Q: What does HISS give for MgHg<sub>2</sub>Te<sub>3</sub> (I-4m2, #119) (at the lattice parameters of CdHg<sub>2</sub>Te<sub>3</sub>)?
A: The calculated band gap is 1.11 eV.

Q: What does OFR2 give for HgCN<sub>2</sub> (P2<sub>1</sub>/c, #14) ((010)-plane biaxial strain: -3%)?
A: The calculated band gap is 1.72 eV.

Q: What does v2-sregTM give for Na<sub>2</sub>LiTaO<sub>4</sub> (Cm, #8)?
A: The calculated band gap is 2.96 eV.

Q: What does r2SCAN+D3(BJ)-ATM give for InGaSTe2 (Cc) (-1.5% biaxial strain in the (001) plane)?
A: The calculated band gap is 1.67 eV.

Q: What does HSEsol give for alpha-SnS ((100)-plane biaxial strain: -2%)?
A: The calculated band gap is 1.00 eV.
When unstrained SnS (Pnma) is measured, the band gap is 1.07 eV.

Task: estimate the DFT (LDA) result for ordered Sc<sub>0.75</sub>In<sub>0.25</sub>N (P4/mmm, #123) (+1.5% strain along [001], no Poisson relaxation).
Answer: calculated band gap 0.28 eV

Task: estimate the DFT-HSE06 result for LiTlZrF<sub>6</sub> (P312, #149) ((0001)-plane biaxial strain: +3%).
Answer: calculated band gap 6.82 eV

Q: What does HISS+SOC give for BaLiCuSi (R3m)?
A: The calculated band gap is 0.00 eV.

Q: What does DFT-HSE06 give for ordered Cd<sub>0.5</sub>Zn<sub>0.5</sub>S<sub>0.75</sub>Se<sub>0.25</sub> (Pmm2, #25)?
A: The calculated band gap is 2.25 eV.

Task: estimate the TASK result for MgS (P6<sub>3</sub>mc, #186) (initialized in the P63mc phase).
Answer: calculated band gap 5.82 eV

Q: What does DFT (LDA) give for ordered Hf<sub>0.75</sub>Zr<sub>0.25</sub>S<sub>0.5</sub>SeTe<sub>0.5</sub> (Cm, #8)?
A: The calculated band gap is 0.00 eV.

Q: What does TPSS give for CoCuSn<sub>4</sub> (P4/mmm, #123)?
A: The calculated band gap is 0.00 eV.